First-principles data

crystal	symmetry	system	method	remark	ionization potential [eV]
GaAlSeS	P3m1	sheet, 4 layers	vdW-DF3-opt1	doubtful	3.83